Relaxed structures from a DFT study of Al on Ga's site next to Li on Ga's site in Ga2O3 (C2/m); on the Ga site with 4 O at a mean 1.84 Å and the Ga site with 6 O at a mean 2.00 Å

They can include metastable forms, forms that only their symmetry keeps from distorting, and reference structures, such as a clean host or a free molecule. Many lattices were held, and may come from another functional. Learned potentials proposed many of the starting structures, and made any amorphous part.

A supercell with the defect (1 Al, 66 Ga, 1 Li and 102 O atoms, charge +1, net moment 3 μB), relaxed in HSE06:
170
Lattice="-3.3507 -4.5598 -11.2842 -1.3888 -12.1593 5.641 -10.8679 6.0797 -5.6454" pbc="T T T"
Ga -13.53 1.514 -15.27
O -13.078 -4.555 -13.488
O -13.067 -1.511 -13.496
O -13.064 1.522 -13.496
Ga -10.187 -3.026 -12.925
Ga -10.175 0.01 -12.944
O -9.194 -1.513 -12.644
Ga -13.445 -6.076 -12.352
O -9.243 -4.551 -12.447
Ga -13.426 -3.024 -12.345
Ga -13.404 0.005 -12.332
O -5.349 -4.521 -11.657
O -11.568 -6.076 -11.644
O -11.545 -3.035 -11.648
O -11.513 0.002 -11.645
O -7.343 -6.083 -11.022
O -13.607 -7.596 -10.927
O -13.612 -4.559 -10.923
O -7.426 -3.031 -10.917
O -13.571 -1.519 -10.921
Ga -11.757 -7.598 -10.277
Ga -11.764 -4.559 -10.271
Ga -11.668 -10.634 -10.237
Ga -5.58 -6.081 -10.249
Ga -5.547 -3.05 -10.244
Ga -11.678 -1.52 -10.239
Ga -11.676 1.516 -10.24
O -9.761 -7.613 -10.043
O -9.764 -4.546 -10.027
O -3.658 -6.079 -9.915
O -9.76 -1.526 -9.902
O -9.763 1.522 -9.914
Li -8.635 -6.085 -9.745
Ga -8.714 -9.132 -9.6
Ga -8.725 -3.017 -9.616
Ga -8.781 0.003 -9.619
O -12.008 -12.149 -9.079
O -11.978 -9.092 -9.08
O -5.91 -7.599 -9.079
O -11.972 -6.085 -9.095
O -5.916 -4.565 -9.068
O -11.998 -3.058 -9.086
O -5.91 -1.529 -9.077
O -12.017 -0.006 -9.078
O -12.01 3.034 -9.087
O -8.324 -12.163 -7.856
O -8.372 -9.059 -7.812
O -8.432 -6.171 -7.814
O -8.341 -3.068 -7.838
O -8.309 -0.007 -7.845
Ga -5.455 -10.631 -7.311
Ga -11.53 -9.1 -7.302
Ga -5.443 -7.595 -7.312
Ga -11.558 -6.09 -7.312
Ga -5.419 -4.556 -7.308
Ga -11.559 -3.046 -7.309
Ga -5.444 -1.523 -7.306
Ga -11.557 -0.008 -7.304
Ga -11.536 3.027 -7.314
O -10.487 -7.576 -7.062
O -10.536 -4.576 -7.1
O -4.474 -12.154 -7.021
O -10.57 -10.631 -7.011
O -4.465 -9.114 -7.011
O -4.449 -6.082 -7.006
O -4.446 -3.036 -7.007
O -10.569 -1.532 -7.012
O -10.552 1.503 -7.023
O -10.56 4.557 -7.03
Ga -8.669 -13.69 -6.697
Ga -8.667 -10.647 -6.704
Ga -2.524 -3.035 -6.701
Ga -8.663 -1.513 -6.688
Ga -8.653 1.519 -6.687
Al -8.676 -7.659 -6.591
Ga -8.677 -4.534 -6.611
O -6.842 -7.566 -6.066
O -6.786 -13.672 -6.012
O -6.799 -10.614 -6.013
O -12.885 -9.105 -6.025
O -12.893 -6.083 -6.029
O -6.796 -4.594 -6.029
O -6.782 -1.539 -5.994
O -6.779 1.517 -5.997
O -8.836 -12.149 -5.284
O -8.844 -9.062 -5.291
O -8.847 -6.122 -5.292
O -2.693 -4.552 -5.277
O -8.828 -3.047 -5.257
O -2.695 -1.52 -5.298
O -8.819 -0.016 -5.265
O -8.823 3.039 -5.272
Ga -6.966 -12.167 -4.596
Ga -6.954 -9.125 -4.59
Ga -13.072 -7.605 -4.602
Ga -6.937 -6.08 -4.6
Ga -6.936 -3.028 -4.576
Ga -6.941 0.001 -4.584
Ga -6.938 3.041 -4.586
O -5.038 -15.203 -4.266
O -5.061 -12.155 -4.275
O -5.051 -9.104 -4.285
O -11.159 -7.603 -4.3
O -5.032 -6.076 -4.28
O -11.148 -4.564 -4.316
O -5.039 -3.05 -4.273
O -11.165 -1.517 -4.273
O -5.039 -0.001 -4.271
O -11.151 1.519 -4.267
Ga -4.077 -13.674 -3.98
Ga -4.085 -10.633 -3.98
Ga -10.175 -9.117 -3.971
Ga -4.046 -7.595 -3.983
Ga -10.179 -6.087 -3.979
Ga -4.036 -4.56 -3.978
Ga -10.191 -3.039 -3.971
Ga -4.049 -1.524 -4.019
Ga -10.172 0 -3.98
Ga -10.178 3.048 -3.987
O -7.302 -10.638 -3.439
O -7.279 -7.596 -3.45
O -7.269 -4.553 -3.432
O -7.238 -1.518 -3.39
O -7.264 1.512 -3.416
O -3.622 -1.524 -2.255
O -3.581 -13.671 -2.22
O -3.591 -10.638 -2.218
O -9.699 -9.118 -2.205
O -3.588 -7.598 -2.211
O -9.712 -6.081 -2.212
O -3.631 -4.538 -2.193
O -9.722 -3.038 -2.206
O -3.631 1.491 -2.195
Ga -6.835 -10.643 -1.663
Ga -6.827 -7.606 -1.669
Ga -6.836 -4.574 -1.65
Ga -6.838 -1.518 -1.606
O -5.846 -12.163 -1.377
O -5.841 -9.126 -1.384
O -5.845 -6.085 -1.369
O -11.963 -4.551 -1.397
O -5.893 -3.049 -1.175
Ga -3.929 -12.158 -1.058
Ga -3.928 -9.119 -1.053
Ga -10.071 -4.568 -1.056
Ga -10.045 -7.6 -1.04
Ga -3.927 -6.074 -1.05
Ga -3.893 -3.003 -1.019
Ga -3.896 -0.045 -1.022
O -2.03 -9.134 -0.375
O -8.159 -7.594 -0.362
O -2.034 -6.092 -0.37
O -8.192 -4.562 -0.368
O -1.991 -3.087 -0.375
O -4.09 -10.649 0.357
O -4.089 -7.608 0.354
O -10.218 -6.077 0.367
O -4.072 -4.57 0.371
Ga -2.203 -10.642 1.037
Ga -2.208 -7.595 1.043
Ga -2.184 -4.555 1.035
O -6.415 -9.124 1.368
O -6.398 -6.066 1.384
Ga -5.43 -10.646 1.661
Ga -5.431 -7.604 1.651
O -2.53 -12.161 2.193
O -2.545 -9.124 2.194
O -2.559 -6.073 2.2
Ga -2.069 -12.161 3.969
Ga -2.103 -9.12 3.972

A supercell with the defect (1 Al, 66 Ga, 1 Li and 102 O atoms, charge +1, net moment 1 μB), relaxed in HSE06:
170
Lattice="-3.3507 -4.5598 -11.2842 -1.3888 -12.1593 5.641 -10.8679 6.0797 -5.6454" pbc="T T T"
Ga -13.53 1.514 -15.27
O -13.078 -4.555 -13.488
O -13.067 -1.511 -13.496
O -13.064 1.522 -13.496
Ga -10.188 -3.025 -12.925
Ga -10.175 0.011 -12.944
O -9.194 -1.513 -12.644
Ga -13.445 -6.076 -12.352
O -9.244 -4.551 -12.446
Ga -13.426 -3.024 -12.345
Ga -13.404 0.005 -12.332
O -5.348 -4.521 -11.657
O -11.569 -6.077 -11.645
O -11.546 -3.035 -11.648
O -11.513 0.002 -11.645
O -7.343 -6.083 -11.022
O -13.607 -7.596 -10.927
O -13.612 -4.559 -10.923
O -7.426 -3.031 -10.917
O -13.571 -1.519 -10.92
Ga -11.757 -7.598 -10.277
Ga -11.763 -4.559 -10.271
Ga -11.668 -10.634 -10.237
Ga -5.58 -6.081 -10.249
Ga -5.547 -3.05 -10.244
Ga -11.678 -1.52 -10.239
Ga -11.676 1.516 -10.24
O -9.76 -7.613 -10.044
O -9.764 -4.545 -10.034
O -3.658 -6.079 -9.915
O -9.76 -1.525 -9.902
O -9.763 1.522 -9.914
Li -8.635 -6.085 -9.746
Ga -8.714 -9.133 -9.6
Ga -8.726 -3.017 -9.617
Ga -8.781 0.003 -9.619
O -12.008 -12.149 -9.079
O -11.978 -9.092 -9.08
O -5.91 -7.599 -9.079
O -11.972 -6.084 -9.096
O -5.916 -4.565 -9.069
O -11.997 -3.058 -9.086
O -5.91 -1.53 -9.077
O -12.017 -0.006 -9.078
O -12.01 3.034 -9.087
O -8.324 -12.163 -7.856
O -8.371 -9.059 -7.812
O -8.431 -6.173 -7.814
O -8.341 -3.069 -7.839
O -8.309 -0.008 -7.845
Ga -5.455 -10.631 -7.311
Ga -11.53 -9.1 -7.302
Ga -5.443 -7.595 -7.312
Ga -11.558 -6.09 -7.312
Ga -5.419 -4.556 -7.308
Ga -11.559 -3.046 -7.309
Ga -5.444 -1.523 -7.306
Ga -11.557 -0.008 -7.304
Ga -11.536 3.027 -7.314
O -10.487 -7.575 -7.063
O -10.537 -4.576 -7.098
O -4.474 -12.154 -7.021
O -10.57 -10.631 -7.011
O -4.465 -9.114 -7.011
O -4.449 -6.082 -7.006
O -4.446 -3.036 -7.007
O -10.569 -1.532 -7.011
O -10.552 1.503 -7.022
O -10.56 4.556 -7.03
Ga -8.669 -13.691 -6.697
Ga -8.667 -10.647 -6.704
Ga -2.524 -3.035 -6.701
Ga -8.663 -1.514 -6.688
Ga -8.653 1.519 -6.687
Al -8.676 -7.66 -6.591
Ga -8.678 -4.534 -6.611
O -6.842 -7.567 -6.066
O -6.786 -13.672 -6.012
O -6.799 -10.615 -6.013
O -12.885 -9.104 -6.025
O -12.893 -6.083 -6.028
O -6.796 -4.594 -6.029
O -6.783 -1.54 -5.994
O -6.779 1.516 -5.997
O -8.836 -12.149 -5.284
O -8.844 -9.062 -5.291
O -8.847 -6.122 -5.291
O -2.693 -4.552 -5.277
O -8.828 -3.047 -5.257
O -2.695 -1.52 -5.298
O -8.819 -0.016 -5.265
O -8.823 3.039 -5.271
Ga -6.966 -12.167 -4.596
Ga -6.954 -9.126 -4.59
Ga -13.072 -7.605 -4.602
Ga -6.937 -6.081 -4.6
Ga -6.936 -3.028 -4.576
Ga -6.941 0.001 -4.584
Ga -6.938 3.041 -4.586
O -5.038 -15.203 -4.265
O -5.061 -12.155 -4.275
O -5.051 -9.105 -4.284
O -11.159 -7.603 -4.3
O -5.032 -6.076 -4.28
O -11.149 -4.564 -4.315
O -5.039 -3.05 -4.274
O -11.165 -1.517 -4.273
O -5.04 -0.001 -4.271
O -11.151 1.519 -4.267
Ga -4.077 -13.675 -3.98
Ga -4.085 -10.633 -3.98
Ga -10.175 -9.117 -3.971
Ga -4.046 -7.595 -3.983
Ga -10.179 -6.088 -3.979
Ga -4.036 -4.56 -3.978
Ga -10.191 -3.039 -3.971
Ga -4.049 -1.524 -4.019
Ga -10.172 0 -3.981
Ga -10.178 3.048 -3.987
O -7.302 -10.638 -3.439
O -7.279 -7.596 -3.45
O -7.269 -4.553 -3.431
O -7.237 -1.518 -3.39
O -7.264 1.512 -3.416
O -3.622 -1.524 -2.255
O -3.581 -13.672 -2.22
O -3.59 -10.639 -2.218
O -9.699 -9.119 -2.205
O -3.588 -7.598 -2.211
O -9.712 -6.082 -2.212
O -3.631 -4.538 -2.193
O -9.722 -3.038 -2.206
O -3.631 1.491 -2.195
Ga -6.835 -10.643 -1.663
Ga -6.827 -7.606 -1.668
Ga -6.836 -4.574 -1.65
Ga -6.839 -1.519 -1.605
O -5.846 -12.163 -1.377
O -5.841 -9.126 -1.384
O -5.844 -6.085 -1.369
O -11.962 -4.551 -1.397
O -5.893 -3.049 -1.175
Ga -3.928 -12.158 -1.058
Ga -3.928 -9.119 -1.053
Ga -10.07 -4.568 -1.056
Ga -10.045 -7.6 -1.04
Ga -3.926 -6.074 -1.05
Ga -3.893 -3.003 -1.019
Ga -3.896 -0.045 -1.021
O -2.03 -9.134 -0.375
O -8.159 -7.594 -0.362
O -2.034 -6.092 -0.37
O -8.192 -4.562 -0.368
O -1.991 -3.087 -0.375
O -4.09 -10.649 0.357
O -4.089 -7.608 0.354
O -10.218 -6.077 0.367
O -4.071 -4.57 0.371
Ga -2.203 -10.642 1.037
Ga -2.208 -7.596 1.043
Ga -2.184 -4.555 1.035
O -6.415 -9.124 1.368
O -6.398 -6.066 1.384
Ga -5.43 -10.647 1.66
Ga -5.43 -7.604 1.652
O -2.53 -12.162 2.193
O -2.545 -9.124 2.194
O -2.559 -6.073 2.2
Ga -2.069 -12.161 3.969
Ga -2.103 -9.121 3.972
